## ScRh3B in No. 221
phonons alone in r2SCAN, at 300 K results
r2SCAN electron mean free path at 300 K, including any spin-orbit correction: 5.0 nm
phonon-limited electrical resistivity at 300 K: 27.97 uOhm cm

## Cd3GaO4 in No. 121
phonons alone in r2SCAN, at 300 K results
r2SCAN electron mean free path at 300 K, including any spin-orbit correction: 11.5 nm
phonon-limited electrical resistivity at 300 K: 27.25 uOhm cm

## face-centered cubic Zr
phonons alone in r2SCAN, at 300 K results
r2SCAN electron mean free path at 300 K, including any spin-orbit correction: 2.0 nm
phonon contribution to the electrical resistivity at 300 K at the r2SCAN level, with any spin-orbit coupling (SOC) correction included: 34.18 uOhm cm

## Sc4AlN3 in No. 194
phonons alone in r2SCAN, at 300 K results
r2SCAN electron mean free path at 300 K, including any spin-orbit correction: 9.2 nm
phonon-limited electrical resistivity at 300 K: 26.96 uOhm cm